Calculated properties

An As_{S} center in Be2SSe in #115 (1-in-16 replacement) was studied in HSE12, where its computed widest gap in the density of states around EF equals 2.046 eV, its computed HOMO-LUMO energy gap ΔEHL equals 1.215 eV, its net spin magnetic moment per cell equals 1 Bohr magnetons and its maximum site-projected spin moment equals 0.298 Bohr magnetons.
Within LDA, a neutral N vacancy (site 3 of 3) in Ga5AlN5As in P3 (36-atom cell) is found to have a computed widest gap in the density of states around EF of 1.409 eV and a computed HOMO-LUMO energy gap ΔEHL of 0.000 eV.
Be2Zn3S3Se2 in #160 was studied in PBEsol, where its computed widest gap in the density of states around EF equals 1.975 eV and its computed HOMO-LUMO energy gap ΔEHL equals 1.975 eV.
Within HSE06, a N_{O} center in MoOBr4 in #79 (1-in-5 replacement) is found to have a computed widest gap in the density of states around EF of 1.163 eV and a computed HOMO-LUMO energy gap ΔEHL of 0.000 eV.